gas-phase ion-pair formation e⁻ + Zn(OH)(hfac) → Zn(OH)⁺ + hfac⁻ + e⁻, hfac: hexafluoroacetylacetonato; PBE0-D3(BJ)//ωB97X-D3(BJ) (remark: not checked against measurements); 0 K thermochemical limit for the reaction: 8.92 eV
gas-phase dissociative electron attachment e⁻ + WO2(OMe)2 → WO(OMe)2 + O⁻; PBE0-D3(BJ)//ωB97X-D3(BJ) (remark: not checked against measurements); 0 K thermochemical limit for the reaction: 5.56 eV
the gas-phase dissociative electron attachment e⁻ + RhS2 → RhS + S⁻; CCSD(T)//ωB97X-D3(BJ) (remark: not checked against measurements; some of this molecule's thresholds have a large triples correction; a ground state's spin is unsure; a species has a lower, rearranged form); 0 K thermochemical limit for the reaction: 1.23 eV
gas-phase electron–MoHCl$_3$ collision process yielding the MoCl$_3$⁺ fragment ion, a neutral H atom and 2 free electrons; B2GP-PLYP-D3(BJ)//ωB97X-D3(BJ) (remark: not checked against measurements); 0 K thermochemical limit for the reaction: 11.24 eV
dipolar dissociation (DD) channel e⁻ + Sb(SH)$_2$ → [SH]⁻ + [Sb(SH)]⁺ + e⁻ (gas phase); CCSD(T)//ωB97X-D3(BJ) (remark: not checked against measurements); 0 K thermochemical limit for the reaction: 8.00 eV
gas-phase dissociative electron attachment e⁻ + SeCl(OMe) → Se(OMe) + Cl⁻; ωB97M-V//ωB97X-D3(BJ) (remark: not checked against measurements); 0 K thermochemical limit for the reaction: -0.95 eV
the gas-phase dissociative electron attachment e⁻ + AgCl(PMe3) → Ag(PMe3)⁻ (as loosely held pieces) + Cl; B2GP-PLYP-D3(BJ)//ωB97X-D3(BJ) (remark: not checked against measurements); 0 K thermochemical limit for the reaction: 3.66 eV
gas-phase dissociative ionization e⁻ + Hf(CF3)(OMe)3 → Hf(OMe)3⁺ + CF3 + 2 e⁻; ωB97M-V//ωB97X-D3(BJ) (remark: not checked against measurements); 0 K thermochemical limit for the reaction: 9.57 eV
gas-phase dissociative electron attachment e⁻ + BH2(OEt) → BH2 + OEt⁻; ωB97M-V//ωB97X-D3(BJ) (remark: not checked against measurements); 0 K thermochemical limit for the reaction: 4.45 eV
dissociative electron attachment to gas-phase ZrF$_4$(PH$_3$) producing ZrF$_4$⁻ and PH$_3$; B2GP-PLYP-D3(BJ)//ωB97X-D3(BJ) (remark: not checked against measurements); 0 K thermochemical limit for the reaction: -0.09 eV
the gas-phase dissociative electron attachment e⁻ + InMe2(SiH3) → InMe2⁻ + SiH3; B2GP-PLYP-D3(BJ)//ωB97X-D3(BJ) (remark: not checked against measurements); 0 K thermochemical limit for the reaction: 1.42 eV
ionizing collision of an electron with a free FeH molecule yielding Fe + H⁺ + 2e; r2SCAN-D4//ωB97X-D3(BJ) (remark: not checked against measurements); 0 K thermochemical limit for the reaction: 15.91 eV